Simulation summary

Crystal & Space group & Theory & Shear modulus of elasticity [GPa] & Young's modulus [GPa] \\
\hline
Mg4TeSe3 & P-6m2 & r2SCAN & 32 & 82 \\
monoclinic AlPt₂Zn & P2₁, #4 & r2SCAN+rVV10 & 51 & 142 \\
triclinic As₇CIn₇S₃₂Sn & P1, #1 & r2SCAN+rVV10 & 13 & 32 \\
cubic BiO₆Sc₃ & Ia3̄, #206 & r2SCAN & 68 & 179 \\
LaHfO3F & Cc & r2SCAN & 63 & 164 \\
hexagonal N₁₂NaNb₆S₆Ta₃Zr₆ & P6̄2m, #189 & r2SCAN & 49 & 128 \\
hexagonal Mo₆N₁₄Ti₉ & P6₃/mcm, #193 & r2SCAN & 160 & 411 \\
tetragonal CoMnS₂ & I4̄2d, #122 & r2SCAN & 25 & 67 \\